Simulation summary

AuCuIn2 (10-10) [P-3m1], 14.6 Å film | PET-OMat-S (machine-learned potential) | surface energy: 0.55 J/m²
InGaAlSb3 (010) [Imm2], 6.7 Å film | MACE-MPA-0 (machine-learned potential) | surface energy: 0.43 J/m²
Ni2B [I4/mcm], (101) surface, 6.4 Å film | PBEsol | surface energy: 2.68 J/m²
ordered Ge0.5Si0.5O2 (110) [C222_1], 15.0 Å film | SevenNet-l3i5 (machine-learned potential) | surface energy: 0.89 J/m²
HfW2TiO8 (010) [Cmmm], 10.3 Å film | PBEsol | surface energy: 1.11 J/m²
SnPb2S3 (110) [I4/mmm], 8.9 Å film | SevenNet-l3i5 (machine-learned potential) | surface energy: 0.22 J/m²
V2NbTa2C5 (010) [Immm], 6.6 Å film | rev-vdW-DF2 (remark: doubtful: it includes the strain energy of another functional's geometry) | surface energy: 1.83 J/m²
NaCl-type cerium monosulfide (110), 16.1 Å film | r²SCAN | surface energy: 1.33 J/m²
WGeSi (110) [I4mm], 13.9 Å film | r²SCAN (remark: doubtful: it includes the strain energy of another functional's geometry) | surface energy: 2.14 J/m²
Sc5GaN6 (100) [C2/m], 13.5 Å film | vdW-DF2 (remark: doubtful: it includes the strain energy of another functional's geometry) | surface energy: 1.11 J/m²
TaWMo2 (110) [Fm-3m], 9.0 Å film | PBEsol | surface energy: 3.20 J/m²
RuNiGeSi (001) [P2_1/m], 12.9 Å film | SevenNet-0 (machine-learned potential) | surface energy: 0.97 J/m²
CsCl-type IrGa [Pm-3m], (110) surface, 10.8 Å film | LDA (VWN) (remark: doubtful: it includes the strain energy of another functional's geometry) | surface energy: 1.61 J/m²
α-quartz germanium dioxide (0001) [P3_121], 7.7 Å film | r²SCAN (remark: doubtful: it includes the strain energy of another functional's geometry) | surface energy: 0.92 J/m²
Al2NP (11-20) [R3m], 6.9 Å film | PBE (remark: doubtful: it includes the strain energy of another functional's geometry) | surface energy: 0.44 J/m²
Al4C2Si [R-3m], (11-20) surface, 8.9 Å film | vdW-DF-cx (remark: doubtful: it includes the strain energy of another functional's geometry) | surface energy: 1.48 J/m²